DFT results

1. Ta3Mo [P-1], neutral Ta vacancy (site 3 of 3), 32-atom cell, Ta-rich: MS-PBEl (remark: doubtful: it includes the strain energy of another functional's geometry) formation enthalpy 3.54 eV
2. ordered ZnS₀.₇₅Te₀.₂₅ [R3m], Vac_{S}× defect (site 1 of 3), 32-atom supercell, referenced to the pure elements: r2SCAN formation enthalpy 4.14 eV